Crystal  Space group  System  Theory  Remark  Result
Ru₃CoAgAl₅  Cm  Ni dopant on a Ru site (NiRu) (next to 1 Ag, 7 Al, 2 Co and 4 Ru), 1 in 9  DFT (r2SCAN)  -  substitution energy 0.87 eV
TiPdZnAl  F4̄3m  neutral Pd on the Zn site (PdZn), 32-atom cell, from the pure elements  DFT (PBEsol)  -  formation energy -1.27 eV
CsGaSe2  C2  neutral Cs vacancy, 32-atom cell, from the pure elements  AM05  doubtful: it includes the strain energy of another functional's geometry  formation energy 3.68 eV
ordered Sn₀.₆Si₀.₂Ge₀.₂  Imm2  -  PET-OMAD-S (machine-learned potential)  -  longitudinal speed of sound in a polycrystal 3.883 km/s; transverse speed of sound in a polycrystal 2.062 km/s; elastic Debye temperature 224.2 K
Rb4Hg2O  C2/m  (010) surface, 10.7 Å film  DFT (PBEsol)  -  surface energy 0.19 J/m2
Sc3Ta2NbC6  C2/m  (010) surface, 14.3 Å film  DFT (r2SCAN)  -  surface energy 3.28 J/m2
BaSI  C2/m  -  DFT (PBEsol)  without LO-TO splitting  highest zone-center phonon frequency 490 cm-1
In2S3  Cm  sheet, 1 layer  TPSS  doubtful  mean electron effective mass 0.40 m_e